DFT results

With PET-OMat-S (machine-learned potential), we obtain for TiPtPdZn (space group I-4m2) an elastic tensor component C$_{44}$ of 88.23 GPa, a polycrystalline Poisson's ratio ν (Hill average) of 0.329, an isotropic aggregate V$_{P}$ of 4.821 km s⁻¹, a S-wave velocity of the polycrystalline material of 2.436 km s⁻¹ and a Debye temperature Θ$_{D}$ from the average sound velocity of 330.1 K.

Calculations on CsAcF$_{4}$ (space group P4/mmm) with SevenNet-l3i5 (machine-learned potential) yield an elastic tensor component C$_{44}$ of 13.40 GPa, a polycrystalline Poisson's ratio ν (Hill average) of 0.292, an isotropic aggregate V$_{P}$ of 3.633 km s⁻¹, a S-wave velocity of the polycrystalline material of 1.970 km s⁻¹ and a Debye temperature Θ$_{D}$ from the average sound velocity of 235.3 K.

Calculations on RbZnAs (space group P-6m2) with MACE-MPA-0 (machine-learned potential) yield an elastic tensor component C$_{44}$ of 11.72 GPa, a polycrystalline Poisson's ratio ν (Hill average) of 0.253, an isotropic aggregate V$_{P}$ of 3.610 km s⁻¹, a S-wave velocity of the polycrystalline material of 2.076 km s⁻¹ and a Debye temperature Θ$_{D}$ from the average sound velocity of 221.2 K.

Calculations on VPd$_{7}$ (space group I4/mmm) with MEAM (force field) yield an elastic tensor component C$_{44}$ of 80.98 GPa, a polycrystalline Poisson's ratio ν (Hill average) of 0.374, an isotropic aggregate V$_{P}$ of 5.014 km s⁻¹, a S-wave velocity of the polycrystalline material of 2.246 km s⁻¹ and a Debye temperature Θ$_{D}$ from the average sound velocity of 308.6 K.

Calculations on Zn$_{7}$S$_{2}$Se$_{2}$Te$_{3}$ (space group R3m) with PET-OMat-S (machine-learned potential) yield an elastic tensor component C$_{44}$ of 21.61 GPa, a polycrystalline Poisson's ratio ν (Hill average) of 0.290, an isotropic aggregate V$_{P}$ of 4.093 km s⁻¹, a S-wave velocity of the polycrystalline material of 2.227 km s⁻¹ and a Debye temperature Θ$_{D}$ from the average sound velocity of 252.6 K.

With SevenNet-l3i5 (machine-learned potential), we obtain for Li$_{2}$Cd$_{2}$PAs (space group R3m) an elastic tensor component C$_{44}$ of 23.32 GPa, a polycrystalline Poisson's ratio ν (Hill average) of 0.290, an isotropic aggregate V$_{P}$ of 4.220 km s⁻¹, a S-wave velocity of the polycrystalline material of 2.296 km s⁻¹ and a Debye temperature Θ$_{D}$ from the average sound velocity of 279.4 K.

With PBEsol, we obtain for AlLaSn (space group P6$_{3}$/mmc) an elastic tensor component C$_{44}$ of 56.49 GPa, an intraband plasma frequency ω$_{p}$ (isotropic average) of 2.282 eV, a ħω_p,ab of 2.445 eV, an ω$_{p}$ ∥ c of 1.915 eV, a mean ρ$_{0}$ × λ over crystal directions of 55.85 10⁻¹⁶ Ω m² and a ρλ perpendicular to the c-axis of 50.27 10⁻¹⁶ Ω m².

Calculations on LaLuP2 (space group R-3m) with PET-OMAD-S (machine-learned potential) yield an elastic tensor component C$_{44}$ of 53.49 GPa, a polycrystalline Poisson's ratio ν (Hill average) of 0.325, an isotropic aggregate V$_{P}$ of 4.118 km s⁻¹, a S-wave velocity of the polycrystalline material of 2.096 km s⁻¹ and a Debye temperature Θ$_{D}$ from the average sound velocity of 244.0 K.

With SevenNet-l3i5 (machine-learned potential), we obtain for SrAgPtSi$_{2}$ (space group I-4m2) an elastic tensor component C$_{44}$ of 41.28 GPa, a polycrystalline Poisson's ratio ν (Hill average) of 0.344, an isotropic aggregate V$_{P}$ of 4.231 km s⁻¹, a S-wave velocity of the polycrystalline material of 2.065 km s⁻¹ and a Debye temperature Θ$_{D}$ from the average sound velocity of 257.8 K.

Calculations on Ta$_{3}$Ti$_{3}$Ge$_{2}$Si (space group P-62m) with PET-OMat-S (machine-learned potential) yield an elastic tensor component C$_{44}$ of 106.3 GPa, a polycrystalline Poisson's ratio ν (Hill average) of 0.276, an isotropic aggregate V$_{P}$ of 5.417 km s⁻¹, a S-wave velocity of the polycrystalline material of 3.015 km s⁻¹ and a Debye temperature Θ$_{D}$ from the average sound velocity of 394.8 K.

Calculations on LaRh$_{2}$B$_{2}$N (space group I4/mmm) with PET-OMAD-S (machine-learned potential) yield an elastic tensor component C$_{44}$ of 59.04 GPa, a polycrystalline Poisson's ratio ν (Hill average) of 0.337, an isotropic aggregate V$_{P}$ of 5.753 km s⁻¹, a S-wave velocity of the polycrystalline material of 2.852 km s⁻¹ and a Debye temperature Θ$_{D}$ from the average sound velocity of 412.0 K.

With PET-OMAD-S (machine-learned potential), we obtain for SrMgAg2Ga2 (space group P-3m1) an elastic tensor component C$_{44}$ of 23.60 GPa, a polycrystalline Poisson's ratio ν (Hill average) of 0.272, an isotropic aggregate V$_{P}$ of 3.888 km s⁻¹, a S-wave velocity of the polycrystalline material of 2.176 km s⁻¹ and a Debye temperature Θ$_{D}$ from the average sound velocity of 260.3 K.

With PBEsol, we obtain for NaFeO$_{6}$Cl (space group P312) an elastic tensor component C$_{44}$ of 17.58 GPa, a largest single-site spin moment (m$_{max}$) of 1.566 Bohr magnetons, a polycrystalline Poisson's ratio ν (Hill average) of 0.273, an isotropic aggregate V$_{P}$ of 5.945 km s⁻¹, a S-wave velocity of the polycrystalline material of 3.321 km s⁻¹ and a Debye temperature Θ$_{D}$ from the average sound velocity of 495.2 K.

With PBEsol, we obtain for Sr2AgAl (space group Fm-3m) an elastic tensor component C$_{44}$ of 25.84 GPa, an intraband plasma frequency ω$_{p}$ (isotropic average) of 4.083 eV, a mean ρ$_{0}$ × λ over crystal directions of 15.83 10⁻¹⁶ Ω m², a polycrystalline Poisson's ratio ν (Hill average) of 0.298, an isotropic aggregate V$_{P}$ of 3.454 km s⁻¹ and a S-wave velocity of the polycrystalline material of 1.854 km s⁻¹.

With rVV10, we obtain for TiWS$_{2}$Te$_{2}$ (space group P-6m2) an elastic tensor component C$_{44}$ of 9.78 GPa, a largest single-site spin moment (m$_{max}$) of 0.177 Bohr magnetons and a polycrystalline Poisson's ratio ν (Hill average) of 0.285.

With HSE06, we obtain for Zr$_{2}$RhZn (space group Fm-3m) an elastic tensor component C$_{44}$ of 8.85 GPa, a polycrystalline Poisson's ratio ν (Hill average) of 0.448, an isotropic aggregate V$_{P}$ of 4.489 km s⁻¹, a S-wave velocity of the polycrystalline material of 1.383 km s⁻¹ and a Debye temperature Θ$_{D}$ from the average sound velocity of 178.6 K.

With PET-OMAD-S (machine-learned potential), we obtain for AgCd2TlSe4 (space group I-42m) an elastic tensor component C$_{44}$ of 22.68 GPa, a polycrystalline Poisson's ratio ν (Hill average) of 0.357, an isotropic aggregate V$_{P}$ of 3.341 km s⁻¹, a S-wave velocity of the polycrystalline material of 1.574 km s⁻¹ and a Debye temperature Θ$_{D}$ from the average sound velocity of 173.2 K.

Calculations on Hf4AlSnC2 (space group P-6m2) with PET-OMAD-S (machine-learned potential) yield an elastic tensor component C$_{44}$ of 89.03 GPa, a polycrystalline Poisson's ratio ν (Hill average) of 0.230, an isotropic aggregate V$_{P}$ of 4.721 km s⁻¹, a S-wave velocity of the polycrystalline material of 2.796 km s⁻¹ and a Debye temperature Θ$_{D}$ from the average sound velocity of 361.2 K.

With PET-OMat-S (machine-learned potential), we obtain for MoTa$_{3}$Nb$_{2}$C$_{3}$ (space group P3m1) an elastic tensor component C$_{44}$ of 79.13 GPa, a polycrystalline Poisson's ratio ν (Hill average) of 0.305, an isotropic aggregate V$_{P}$ of 5.676 km s⁻¹, a S-wave velocity of the polycrystalline material of 3.005 km s⁻¹ and a Debye temperature Θ$_{D}$ from the average sound velocity of 416.6 K.

Calculations on RuPdZn2 (space group P4/mmm) with PET-OMAD-S (machine-learned potential) yield an elastic tensor component C$_{44}$ of 108.4 GPa, a polycrystalline Poisson's ratio ν (Hill average) of 0.342, an isotropic aggregate V$_{P}$ of 4.983 km s⁻¹, a S-wave velocity of the polycrystalline material of 2.445 km s⁻¹ and a Debye temperature Θ$_{D}$ from the average sound velocity of 344.5 K.

Calculations on CsInBiH (space group P3m1) with PBEsol yield an elastic tensor component C$_{44}$ of 12.33 GPa, a polycrystalline Poisson's ratio ν (Hill average) of 0.266, an isotropic aggregate V$_{P}$ of 2.442 km s⁻¹, a S-wave velocity of the polycrystalline material of 1.378 km s⁻¹ and a Debye temperature Θ$_{D}$ from the average sound velocity of 143.3 K.

With SevenNet-l3i5 (machine-learned potential), we obtain for NaLiSeO$_{4}$ (space group I-4) an elastic tensor component C$_{44}$ of 13.29 GPa, a polycrystalline Poisson's ratio ν (Hill average) of 0.339, an isotropic aggregate V$_{P}$ of 4.195 km s⁻¹, a S-wave velocity of the polycrystalline material of 2.069 km s⁻¹ and a Debye temperature Θ$_{D}$ from the average sound velocity of 276.1 K.

Calculations on Ga2Al2BSb5 (space group R3m) with PET-OMAD-S (machine-learned potential) yield an elastic tensor component C$_{44}$ of 26.29 GPa, a polycrystalline Poisson's ratio ν (Hill average) of 0.274, an empirically estimated Vickers hardness of 4.408 GPa, an isotropic aggregate V$_{P}$ of 4.294 km s⁻¹, a S-wave velocity of the polycrystalline material of 2.395 km s⁻¹ and a Debye temperature Θ$_{D}$ from the average sound velocity of 266.2 K.

With PET-OMAD-S (machine-learned potential), we obtain for Zn$_{3}$STe$_{2}$ (space group P6$_{3}$mc) an elastic tensor component C$_{44}$ of 21.31 GPa, a polycrystalline Poisson's ratio ν (Hill average) of 0.297, an isotropic aggregate V$_{P}$ of 4.088 km s⁻¹, a S-wave velocity of the polycrystalline material of 2.196 km s⁻¹ and a Debye temperature Θ$_{D}$ from the average sound velocity of 249.6 K.

With PET-OMat-S (machine-learned potential), we obtain for Pb$_{4}$CGe$_{3}$ (space group P-4m2) an elastic tensor component C$_{44}$ of 26.80 GPa, a polycrystalline Poisson's ratio ν (Hill average) of 0.313, an isotropic aggregate V$_{P}$ of 3.051 km s⁻¹, a S-wave velocity of the polycrystalline material of 1.591 km s⁻¹ and a Debye temperature Θ$_{D}$ from the average sound velocity of 171.4 K.

With PET-MAD-S 1.6 (machine-learned potential), we obtain for MgHg$_{2}$WN$_{4}$ (space group I-42m) an elastic tensor component C$_{44}$ of 34.54 GPa, a polycrystalline Poisson's ratio ν (Hill average) of 0.351, an isotropic aggregate V$_{P}$ of 4.110 km s⁻¹, a S-wave velocity of the polycrystalline material of 1.966 km s⁻¹ and a Debye temperature Θ$_{D}$ from the average sound velocity of 266.9 K.

Calculations on EuZn2GaSi (space group I4mm) with PET-OMat-S (machine-learned potential) yield an elastic tensor component C$_{44}$ of 51.91 GPa, a polycrystalline Poisson's ratio ν (Hill average) of 0.212, an isotropic aggregate V$_{P}$ of 4.338 km s⁻¹, a S-wave velocity of the polycrystalline material of 2.621 km s⁻¹ and a Debye temperature Θ$_{D}$ from the average sound velocity of 323.0 K.

With SevenNet-l3i5 (machine-learned potential), we obtain for BaCdOS (space group P63mc) an elastic tensor component C$_{44}$ of 21.38 GPa, a polycrystalline Poisson's ratio ν (Hill average) of 0.326, an isotropic aggregate V$_{P}$ of 3.920 km s⁻¹, a S-wave velocity of the polycrystalline material of 1.992 km s⁻¹ and a Debye temperature Θ$_{D}$ from the average sound velocity of 228.2 K.

Calculations on Sb$_{2}$AlP$_{2}$As (space group P-3m1) with PET-OMAD-S (machine-learned potential) yield an elastic tensor component C$_{44}$ of 55.64 GPa, a polycrystalline Poisson's ratio ν (Hill average) of 0.309, an isotropic aggregate V$_{P}$ of 4.877 km s⁻¹, a S-wave velocity of the polycrystalline material of 2.563 km s⁻¹ and a Debye temperature Θ$_{D}$ from the average sound velocity of 312.4 K.

With PBEsol, we obtain for GeAl2ZrO6 (space group P-3m1) an elastic tensor component C$_{44}$ of 81.48 GPa, a polycrystalline Poisson's ratio ν (Hill average) of 0.311, an isotropic aggregate V$_{P}$ of 7.053 km s⁻¹, a S-wave velocity of the polycrystalline material of 3.693 km s⁻¹ and a Debye temperature Θ$_{D}$ from the average sound velocity of 549.0 K.

Calculations on CaAuZn$_{2}$Sn (space group I4mm) with SevenNet-l3i5 (machine-learned potential) yield an elastic tensor component C$_{44}$ of 7.69 GPa, a polycrystalline Poisson's ratio ν (Hill average) of 0.429, an isotropic aggregate V$_{P}$ of 2.923 km s⁻¹, a S-wave velocity of the polycrystalline material of 1.031 km s⁻¹ and a Debye temperature Θ$_{D}$ from the average sound velocity of 124.4 K.

Calculations on Ag$_{2}$CaSnS$_{4}$ (space group I-42m) with PET-MAD-S 1.6 (machine-learned potential) yield an elastic tensor component C$_{44}$ of 12.10 GPa and a polycrystalline Poisson's ratio ν (Hill average) of 0.424.